Computed values

We ran PBEsol on A15 W3Si (Pm-3n) and found that its V/N is 14.7 Å^3/atom. We ran r2SCAN on Hg3Zn3S2Te4 (P3m1) and found that its V/N is 28.8 Å^3/atom. We ran r2SCAN on Ag3Ge (Pm-3m) and found that its V/N is 17.4 Å^3/atom. We ran PET-OMAD-S+D3(BJ) (machine-learned potential) on beryllium selenide (P4/nmm) (-0.5% [100] uniaxial strain) and found that its V/N is 16.8 Å^3/atom.